Computed values

r2SCAN run on Sc₂IrPdAl₄ [No. 38] finished: volume = 17.2 Å³/atom
r2SCAN+U run on Ag₂Ni₃(HPO₄)(PO₄)₂ [No. 46] finished: net moment = 0.00 μB/atom
r2SCAN+rVV10 run on Cs₂Rb₃TlBr₆ [No. 12] finished: theoretical least direct gap = 4.27 eV, theoretical band gap with spin-orbit coupling = 3.93 eV
r2SCAN run on Y₂Pt₃Si₂ [No. 55] finished: nearest neighbours (Pt–Si) = 2.48 Å, nearest neighbours (Y–Si) = 2.95 Å
r2SCAN run on Pd₅AgBi₂ [No. 139] finished: absorption of a small sphere in water (400 to 700 nm) = 15 μm²/μm³, absorption of a small sphere in water (700 to 1350 nm) = 4.4 μm²/μm³
r2SCAN run on Ca₃Cu₄ [No. 63] finished: mean Bader charge (Ca) = 1.29 e, mean Bader charge (Cu) = -0.97 e
r2SCAN run on Sc8PdCu2 [C2/m] finished: plasma frequency = 1.30 eV, rms Fermi velocity = 1.52 ×10⁵ m/s, resistivity times mean free path = 47.1 ×10⁻¹⁶ Ω m², lowest plasma frequency = 1.11 eV, highest plasma frequency = 1.49 eV, resistivity times mean free path along best axis = 34.0 ×10⁻¹⁶ Ω m²
r2SCAN run on HfCuZn₂ [No. 63] finished: interband ε2 (0.5 eV) = 65, interband ε2 (0.75 eV) = 34, interband ε2 (1 eV) = 30, interband ε2 (1.25 eV) = 26, interband ε2 (1.5 eV) = 21, interband ε2 (2 eV) = 13
r2SCAN+rVV10 run on RbLiPaTe4 [P21/m] finished: net moment = 0.00 μB/atom
r2SCAN run on CePdAs [No. 194] finished: interband ε2 (3 eV) = 12, interband ε2 (5 eV) = 9.1
r2SCAN run on CuNiTe₃ [No. 36] finished: mean Bader charge (Cu) = 0.24 e, mean Bader charge (Ni) = 0.17 e, mean Bader charge (Te) = -0.13 e
r2SCAN+rVV10 run on KLiYCl5 [C2/c] finished: electron density of states mass = 3.3 m_e, effective density of conduction states at 300 K = 1.5e+20 per cm³, distance to the next conduction band = 0.14 eV, hole mass = 5.1 m_e, hole density of states mass = 5.7 m_e, effective density of valence states at 300 K = 3.4e+20 per cm³